{"compound": "Hf3N7Zr4", "space_group": "No. 146", "system": "neutral missing Zr atom (site 1 of 2), 28 atoms per supercell", "method": "DFT-HSE06", "density of states N(E) averaged over approximately E_F ± 0.4 eV [states/eV per atom]": 0.202}